Computed values

BaSr3Pb2 in Pmc21 by r²SCAN -> first-neighbor distance r(Sr–Pb) 3.34 Å, first-neighbor distance r(Ba–Pb) 3.60 Å
Mn₄Se₃S₂ in C2/m by r²SCAN -> first-neighbor distance r(Mn–S) 2.41 Å, first-neighbor distance r(Mn–Se) 2.61 Å
Na₂CaNbF₈ in I4̄m2 by r²SCAN -> first-neighbor distance r(Nb–F) 2.11 Å, first-neighbor distance r(Ca–F) 2.33 Å, first-neighbor distance r(Na–F) 2.36 Å
Cr(SO₄)₂Br in C2/m by r²SCAN+U+rVV10 -> first-neighbor distance r(S–O) 1.45 Å, first-neighbor distance r(Cr–O) 1.94 Å, first-neighbor distance r(Br–O) 2.88 Å
RbIrHCl₆ in Pm by r²SCAN+rVV10 -> first-neighbor distance r(H–Cl) 1.40 Å, first-neighbor distance r(Ir–Cl) 2.31 Å, first-neighbor distance r(Rb–Cl) 3.37 Å
C₄₄H₂₆ in P1̄ by r²SCAN+rVV10 -> first-neighbor distance r(C–H) 1.08 Å, shortest C–C distance 1.36 Å
CmHPo in P-6m2 by r²SCAN -> Cm–H nearest-neighbor distance 2.39 Å, first-neighbor distance r(H–Po) 3.26 Å
SnH2F2 in P21 by r²SCAN+rVV10 -> shortest H–H distance 0.75 Å, first-neighbor distance r(Sn–F) 2.06 Å
Co₃(PO₄)₄ in P2₁/c by r²SCAN+U -> first-neighbor distance r(P–O) 1.51 Å, first-neighbor distance r(Co–O) 1.81 Å
La₈CoIr₃ in R3̄m by r²SCAN+rVV10 -> first-neighbor distance r(La–Co) 2.80 Å, first-neighbor distance r(La–Ir) 2.85 Å
Tl5AtCl4 in C2/m by r²SCAN+rVV10 -> first-neighbor distance r(Tl–Cl) 3.05 Å, first-neighbor distance r(Tl–At) 3.48 Å
V₃Ir₂Pt₃ in Immm by r²SCAN -> first-neighbor distance r(V–Ir) 2.57 Å, first-neighbor distance r(V–Pt) 2.67 Å, shortest Pt–Pt distance 2.69 Å
ScMg₂Ag₂ in Cmmm by r²SCAN -> first-neighbor distance r(Mg–Ag) 2.86 Å, first-neighbor distance r(Sc–Ag) 2.92 Å
Ta4VSi3 in I4/mcm by r²SCAN -> shortest Si–Si distance 2.47 Å, shortest V–V distance 2.47 Å, first-neighbor distance r(V–Si) 2.53 Å, first-neighbor distance r(Ta–Si) 2.62 Å
MgMnNiRh in F-43m by r²SCAN -> first-neighbor distance r(Mg–Ni) 2.61 Å, first-neighbor distance r(Mn–Ni) 2.61 Å, first-neighbor distance r(Mn–Rh) 2.61 Å
CuInI₂Br₂ in P1 by r²SCAN+rVV10 -> first-neighbor distance r(Cu–Br) 2.46 Å, first-neighbor distance r(In–Br) 2.56 Å, first-neighbor distance r(Cu–I) 2.57 Å
Ba2MnHfO6 in Fm-3m by r²SCAN+U -> first-neighbor distance r(Mn–O) 1.94 Å, first-neighbor distance r(Hf–O) 2.09 Å, first-neighbor distance r(Ba–O) 2.85 Å
Rb₃LiTl₂F₉ in P3̄m1 by r²SCAN -> first-neighbor distance r(Li–F) 2.08 Å, first-neighbor distance r(Tl–F) 2.21 Å, first-neighbor distance r(Rb–F) 3.03 Å
LiAcPuO₆ in P312 by r²SCAN -> first-neighbor distance r(Pu–O) 1.95 Å, first-neighbor distance r(Li–O) 2.11 Å, first-neighbor distance r(Ac–O) 2.52 Å
SrPdCu in Imma by r²SCAN -> shortest Cu–Cu distance 2.64 Å, first-neighbor distance r(Pd–Cu) 2.74 Å, first-neighbor distance r(Sr–Pd) 3.15 Å
AuGaTe in P2₁/c by r²SCAN+rVV10 -> first-neighbor distance r(Au–Ga) 2.47 Å, first-neighbor distance r(Ga–Te) 2.70 Å
NaIF₆ in R3̄ by r²SCAN -> first-neighbor distance r(I–F) 2.00 Å, first-neighbor distance r(Na–F) 2.28 Å
MnAuZn4 in P6/mmm by r²SCAN -> shortest Zn–Zn distance 2.50 Å, first-neighbor distance r(Mn–Au) 2.71 Å
TiVMnFe in P4mm by r²SCAN -> first-neighbor distance r(V–Fe) 2.54 Å, first-neighbor distance r(V–Mn) 2.56 Å, first-neighbor distance r(Ti–Fe) 2.62 Å